Computed values

According to hybrid DFT (HSE06), tetragonal AlFe4Si3 (space group P4/mmm) has a DOS within ~0.4 eV of E_F of 0.152 states/eV per atom.
According to r²SCAN-L, monoclinic Cu5NiIr (space group Cm) has a DOS within ~0.4 eV of E_F of 0.689 states/eV per atom.
At the DFT (LDA) level, orthorhombic Au3Ba2Ge (space group Pmm2) shows a DOS within ~0.4 eV of E_F of 0.550 states/eV per atom.
According to hybrid DFT (HSE06), a neutral S-on-Rh antisite (S_Rh) in monoclinic RhFeS4 (space group P21/c) (24-atom simulation cell) has a DOS within ~0.4 eV of E_F of 0.450 states/eV per atom.
At the AM05 level, a Sr-for-Ba substitution (Sr_Ba) in hexagonal TaBaSe3 (space group P63/mmc) (on 1 of 6 sublattice sites) shows a DOS within ~0.4 eV of E_F of 0.428 states/eV per atom.
At the r²SCAN+D3(BJ)-ATM level, a neutral O interstitial (O_i) in orthorhombic RuMgAs (space group Pnma) (24-atom simulation cell) shows a DOS within ~0.4 eV of E_F of 0.390 states/eV per atom.
At the r²SCAN+rVV10 level, Al substituting for Co in C15 TiCo2 (space group Fd-3m) (1 in 16) shows a DOS within ~0.4 eV of E_F of 1.288 states/eV per atom.
According to MS0, a Hg-for-Zn substitution (Hg_Zn) (next to 4 Ir and 6 Zn) in monoclinic Zn8Ir4La (space group C2/m) (on 1 of 16 sublattice sites) has a DOS within ~0.4 eV of E_F of 0.418 states/eV per atom.